DFT results

| compound | symmetry | system | functional | remark | result |
|---|---|---|---|---|---|
| hexagonal InScSe₂ | P6₃/mmc | (0001)-plane biaxial strain: +1% | evGW@r²SCAN | - | computed smallest direct gap 2.545 eV |
| cubic CoMn | Pm3̄m | - | MACE-MPA-0 (machine-learned potential) | without LO-TO splitting | highest zone-center phonon 212 cm⁻¹ |
| orthorhombic NaBa₂O₃ | Immm | - | MACE-MPA-0 (machine-learned potential) | - | shear modulus (Hill average) 20.89 GPa; Young's modulus (Hill average) 54.85 GPa; Poisson's ratio (Hill average) 0.313; longitudinal speed of sound in a polycrystal 3.926 km/s; transverse speed of sound in a polycrystal 2.049 km/s; elastic Debye temperature 254.8 K |
| tetragonal Sn₄CuPd | P4/mmm | - | DFT (r2SCAN) | - | computed band gap 0.00 eV |
| RuO4 | C2/c | at 6 GPa | MACE-MPA-0+D3(BJ) (machine-learned potential) | without LO-TO splitting | highest zone-center phonon 951 cm⁻¹ |
| cubic ordered Hf₀.₂₅Ti₀.₇₅P | Pm3̄m | - | DFT (r2SCAN) | - | density 5.710 g/cm³; mean distance to the nearest neighbour 2.531 Å; lattice constant a 5.062 Å; mean distance from the Ti site to its 6 nearest neighbours 2.531 Å |
| orthorhombic Pb₂Sn₂CaS₅ | Imm2 | - | DFT (r2SCAN) | doubtful: the cell and its end members may not have kept one structure | energy of mixing from CaPb4S5 and CaSn4S5 in the Immm structure 1.840 meV/atom |
| A15 IrTi₃ | Pm3̄n | (001) biaxial strain, ε_∥ = +3.6%, ε_⊥ = 0 | DFT (PBEsol) | - | density of states within about 0.2 eV of the Fermi level 1.403 states/eV per atom; energy relative to the unstrained cell 42.01 meV/atom; mean in-plane stress, positive in tension 11.31 GPa |